DFT results

DFT-PBE predicts that Ge replacing As (GeAs) (next to 3 Bi) in Bi3As5 [No. 160] (20% Ge-doped) has a lattice constant a of 8.175 angstrom.
HSE03 predicts that an ordered AlP0.5As0.5(11-20) slab [No. 160] (7.9 Å slab) has a calculated minimum direct energy gap of 2.035 eV.
PBEsol0 predicts that a neutral vacant O site (VO) (next to 2 Ni and 1 Sb) in NiSb2O4 [No. 135] (28-atom supercell) (remark: not the ground state) has a calculated widest band gap in the vicinity of the Fermi level of 1.637 eV, a calculated gap between the highest occupied and lowest unoccupied levels of 1.637 eV, a M_tot per cell of 8 μ_B and a max. atomic spin moment m_s of 1.697 μ_B.
DFT-PBE predicts that neutral Sn on the Si site (SnSi) (next to 3 Ge and 1 Si) in ordered Si0.5Ge0.25Sn0.25 [No. 156] (32 atoms per supercell, pure elements as reference) (remark: doubtful: it includes the strain energy of another functional's geometry) has an E_form of 0.31 eV.